First-principles data

[r²SCAN] ZrSi2 [I4/mmm]: mean density of states in a window of roughly ±0.2 eV centred on EF = 0.700 states/eV per atom, Fermi velocity averaged over the Fermi surface = 5.251 10⁵ m/s, Drude ħω_p (rms average over x, y and z) = 6.509 eV, intraband plasma frequency ωp (E ∥ ab) = 6.740 eV, c-axis Drude plasma frequency = 6.020 eV, ⟨ρλ⟩ (orientational average) = 7.713 10⁻¹⁶ Ω m²
[vdW-DF2] ordered In0.5Al0.25Ga0.25Se [C2] (remark: doubtful: this method may have relaxed the cell to another structure than the given one): calculated smallest direct gap = 1.467 eV
[HSE] PdPtSi [F-43m]: cell volume per atom = 15 A^3/atom
[r2SCAN+rVV10] B4As3N [P-43m]: cell volume per atom = 11 A^3/atom